| Formula | Space group | Case | Theory | Result |
|---|---|---|---|---|
| In5P4As | #12 | - | DFT-LDA | electronic DOS in a window of about ±0.4 eV centered on the Fermi energy 0.494 states/eV per atom |
| TaRuSi | #62 | - | PET-MAD-S 1.6 (machine-learned potential) | ΔEf -0.7 eV per atom |
| GaAlSSe2(010) surface | #9 | film thickness 5.7 Å | GGA-PBEsol | electron affinity (EA) 4.3 eV |
| In3Ga2Te5 | #12 | - | r2SCAN+SOC | electronic DOS in a window of about ±0.4 eV centered on the Fermi energy 0.406 states/eV per atom |
| δ-FeAl3Si2 | #60 | Co replacing Fe, on 1 of 4 sublattice sites | GGA-PBEsol | ΔE_sub 0.0 eV |
| ZrMoSeTe3 | #156 | - | r2SCAN+rVV10 | length of lattice vector a 3.677 Å; c-axis length 13.83 Å |
| CaSb | P63/mmc | (10-10) surface, 12.3 Å film | DFT-LDA | calculated Eg 0.0 eV |
| VMo2TaS8 | #25 | In replacing Mo (site 2 of 2), on 1 of 4 sublattice sites | r2SCAN+rVV10 | ΔE_sub 4.0 eV |